Calculated properties

Crystal	Space group	Method	Remark	ΔE_mix vs. Cmmm FeBiO₄ and Cmmm FeSbO₄ [meV/atom]
Fe₂BiSbO₈	#71	LDA+U	not the ground state; doubtful: it includes the strain energy of another functional's geometry	5.715